1. pseudomorphic Re on Au(110): DFT-PBEsol (remark: the same calculation in r2SCAN+rVV10 missed its lab check on wetting; includes a change of the substrate itself; a form with a torn or sheared substrate is lower) per-atom energy of deposited monolayer 1 relative to the unstrained bulk metal (negative if the film wets the substrate) 3.11 eV, energy per atom to add ML 2, referenced to strain-free bulk metal -0.34 eV, Δγ for the first monolayer, bulk-metal reference 4.22 J m⁻², binding energy per atom of the first monolayer relative to free atoms (positive = bound) 5.68 eV, energy change per atom on swapping the first monolayer with the substrate's outermost layer -0.99 eV
2. alpha-quartz SiO₂ (P3₂21), Al–C defect pair (AlSi–CSi), charge +1, spin 1, about C1 symmetry, nucleus: O with 1 Si at 1.60 Å and 1 Al at 1.68 Å, 5.17 Å from the atom with the most spin: DD-PBE0 on HSE06 geometries a_iso(¹⁷O) -2.10 MHz, uniaxial hyperfine constant b of the oxygen-17 nucleus (A∥ = a + 2b) -3.34 MHz, ¹⁷O quadrupolar coupling constant CQ -4.05 MHz, site spin magnetisation (Voronoi-cell integration) 0.035 electrons
3. an isolated pair of neutral Mg and Ca atoms, lowest electronic state found: scalar-relativistic r²SCAN energy of the second-lowest electron configuration found relative to the lowest at r = 0.125 Å 0.05 eV, energy of the second-lowest electron configuration found relative to the lowest at r = 0.15 Å 0.18 eV, energy of the second-lowest electron configuration found relative to the lowest at r = 0.2 Å 0.60 eV, energy of the second-lowest electron configuration found relative to the lowest at r = 0.5 Å 0.20 eV, energy of the second-lowest electron configuration found relative to the lowest at r = 0.6 Å 0.84 eV, energy of the second-lowest electron configuration found relative to the lowest at r = 0.7 Å 0.73 eV
4. silicon (100) surface (2×1) whose dimers each carry one hydrogen atom and one OH group, with all the groups on the same side of the row, Hf atom (in C9H24HfN3; bonded to 3 N, and to O of the surface) of the adsorbed product of the step O-H* + Hf(NEtMe)4 → O-Hf(NEtMe)3* + HNEtMe, adsorbed at a surface density of 0.85 × 10¹⁴ per cm²: PBEsol ΔSCF on r²SCAN+rVV10 geometries (remark: not checked against measurements; the product may have lower forms; less sure, as electrons probably drifted into a level that the hole pulls down; less sure for a transition metal in a compound) Hf 4f7/2 XPS chemical shift vs. Hf bonded to 4 N in TEMAHf vapor -0.11 eV
5. dissociative electron attachment to gas-phase ZrBr₂ yielding Br⁻ and ZrBr: B2GP-PLYP-D3(BJ)//ωB97X-D3(BJ) (remark: not checked against measurements; a ground state's spin is unsure) thermodynamic energy threshold E_thr at 0 K 1.57 eV
6. transition state of the gas-phase protolysis Ru(C2H5)Cp(CO)2 + CH3OH → Ru(C2H5)(CH3O)(CO)2 + CpH, reaction path with spin multiplicity 1: ωB97X-D3(BJ) distance between the H and C atoms of the bond being made 1.33 Å, H–C Mayer bond order (forming bond) 0.55
7. gas-phase dissociative electron attachment e⁻ + C6H6 → Ph⁻ + H, parent molecule: benzene: ωB97M-V//ωB97X-D3(BJ) (remark: not checked against measurements) thermodynamic energy threshold E_thr at 0 K 3.71 eV
8. gas-phase reaction RuCpMe(CO)2 → RuCpMe(CO) + CO: a collision-limit estimate on r²SCAN-D4//PBE0-D3(BJ) (remark: not checked against measurements) log10 of the upper limit to the high-pressure-limit rate constant (s⁻¹) at 200 °C -7.1, log10 of the upper limit to the high-pressure-limit rate constant (s⁻¹) at 300 °C -2.6, log10 of the upper limit to the high-pressure-limit rate constant (s⁻¹) at 400 °C 0.5
9. GaN, Cd atom occupying a Ga lattice site (CdGa), net spin moment: 1 μB for charge 0, 0 μB for charge -1: HISS (remark: from an extrapolated curve; such barriers missed their lab check, and real ones can be far lower) classical thermal barrier for hole capture from the 1D configuration-coordinate model, starting charge state -1 0.04 eV
10. Si₃N₄ (amorphous), reaction Si-N + NH3 → Si-NH2 + H-N of one molecule with one Si-N bond, mean of representative bonds, n = 3: PBE0-D3(BJ) on r²SCAN+rVV10 geometries (remark: barely checked against measurements; a learned potential made the glass; probably about 0.2 eV too low, to judge by coupled cluster on molecules; many such bonds gave no path; at some sites the attacked bond doesn't fully break; at some sites a higher saddle may lie on the way; at some sites it includes the molecule's move from another atom, where it may react more easily; at some sites the molecule is no longer intact at the start) E_act with respect to the molecule's most favorable state next to the bond 1.10 eV
11. borosilicate glass Si-O scission by HF₂⁻ (aqueous, cluster model SiF₃-OB(OH)₂), 3 extra explicit H2O, [etchant] = 1 M, associative pathway: PBE0-D3(BJ)/SMD//B3LYP-D4 (remark: this method missed its lab check; no saddle was found, so a constrained structure stands in for it) Gibbs free energy of the first transition state (Si-F bond formation) relative to the separated reactants at 25 °C 19.7 kJ/mol
12. amorphous gallium zinc oxide with an atomic Ga:Zn ratio of 5:1, Ga atom (neighbours O at 1.84, 1.85, 1.88 and 1.94 Å; nearest metal Ga at 2.69 Å; 4.61 Å from the defect) at an O vacancy (charge +1; the missing O was bonded to 3 Ga; nearest metals Ga at 2.0 Å, Ga at 2.4 Å, Ga at 2.5 Å, Ga at 3.1 Å and Zn at 3.5 Å): LAK on r²SCAN geometries (remark: not checked against measurements; a learned potential made the glass; the isotropic part lacks core polarization; this form is never the stable one in HSE06) A_iso(⁶⁹Ga) 78.4 MHz, ⁶⁹Ga hyperfine tensor principal component with the smallest absolute value 75.8 MHz, intermediate-magnitude principal value of the ⁶⁹Ga hyperfine tensor 76.4 MHz, gallium-69 principal hyperfine parameter A of largest magnitude 83.2 MHz